Crystal, Space group, Case, Method, Remark, Result
Si, -, "Sb_Si-C_Si associate, μ_tot(q = +1) = 0 μB, μ_tot(q = 0) = 1 μB", HISS, "the pair isn't bound at some charges; the carrier changes its orbital on the way; such barriers missed their lab check, and real ones can be far lower", "ΔEb for hole capture, q = 0 (classical, from potential energy curves along the configuration coordinate) 0.11 eV"
4H-SiC, -, "point defect Zn_Si, at a hexagonal (h) Si lattice site, total spin moment 1 μB in the -1 charge state and 0 μB in the -2 charge state", r²SCAN, "such barriers missed their lab check, and real ones can be far lower", "classical barrier for electron capture at charge state -1 (configuration-coordinate diagram) 1.00 eV; Marcus barrier for electron capture in charge state -1 1.71 eV; activation barrier for capture of a hole at charge -2, Marcus model 0.48 eV"
zinc-blende GaAs, F-43m, "Zn on Ga's site next to a vacancy of As, net spin 1 μB at charge +1 and 0 μB at charge 0, in a metastable form at charge 0", r²SCAN, "one charge is never the lowest (negative U); one vibration describes it poorly; one charge would lose its carrier to a band; such barriers missed their lab check, and real ones can be far lower", classical barrier for electron capture at charge state +1 (configuration-coordinate diagram) 0.19 eV
beta-Ga2O3, C2/m, "vanadium dopant on a Ga site, 6-fold O-coordinated Ga site, mean distance 2.00 Å, total magnetic moment 0 μB for q = +2 and 1 μB for q = +1, metastable configuration for q = +2", r²SCAN, "from an extrapolated curve; such barriers missed their lab check, and real ones can be far lower", classical barrier for electron capture at charge state +2 (configuration-coordinate diagram) 0.42 eV
sapphire (Al2O3), -, "point defect Cu_Al, μ_tot(q = 0) = 2 μB, μ_tot(q = -1) = 1 μB", HSE, "such barriers missed their lab check, and real ones can be far lower", "ΔEb for hole capture, q = -1 (classical, from potential energy curves along the configuration coordinate) 0.57 eV; activation barrier for capture of a hole at charge -1, Marcus model 0.44 eV"
GaN, -, "V_Ga-Ca_Ga associate, μ_tot(q = 0) = 0 μB, μ_tot(q = -1) = 1 μB", HSE, "from an extrapolated curve; such barriers missed their lab check, and real ones can be far lower", "ΔEb for hole capture, q = -1 (classical, from potential energy curves along the configuration coordinate) 0.16 eV"
monoclinic HfO2, P21/c, "Si on Hf's site next to W on Hf's site, net spin 1 μB at charge -1 and 2 μB at charge -2, in a metastable form at charge -1", HSE, "may be a broken-symmetry spin state; the carrier changes its orbital on the way; from an extrapolated curve; such barriers missed their lab check, and real ones can be far lower", classical barrier for electron capture at charge state -1 (configuration-coordinate diagram) 0.05 eV
AlN, -, "V_N-V_Al associate, μ_tot(q = +2) = 0 μB, μ_tot(q = +1) = 1 μB", r²SCAN, "the spin is unsure; may be a broken-symmetry spin state; such barriers missed their lab check, and real ones can be far lower", "ΔEb for hole capture, q = +1 (classical, from potential energy curves along the configuration coordinate) 0.02 eV; activation barrier for capture of a hole at charge +1, Marcus model 0.01 eV"